Computed values

With harmonic transition-state theory on optB88-vdW//rev-vdW-DF2, we obtain for the reaction Ru(chd)(CO)* → Ru(CO)* + chd* on Ru(0001) (chd: 1,3-cyclohexadiene) (remark: the same calculation in rev-vdW-DF2 missed its lab check on barriers; close to its periodic image, so may depend on the cell's size; DFT didn't follow the whole path) a log10 of the forward rate constant in s⁻¹ at 200 °C of 4.8, a log10 of the forward rate constant in s⁻¹ at 300 °C of 6.2, a log10 of the forward rate constant in s⁻¹ at 400 °C of 7.2 and a log10 of the reverse rate constant in s⁻¹ at 300 °C, per site at unit coverages of 6.5.

With harmonic transition-state theory on RPBE//rev-vdW-DF2, we obtain for the reaction CO* → C* + O* on Mo(321) a log10 of the forward rate constant in s⁻¹ at 200 °C of 6.2, a log10 of the forward rate constant in s⁻¹ at 300 °C of 7.3, a log10 of the forward rate constant in s⁻¹ at 400 °C of 8.1, a log10 of the reverse rate constant in s⁻¹ at 300 °C, per site at unit coverages of -2.8 and a reactive sticking coefficient at 300 °C (log10) of 0.0.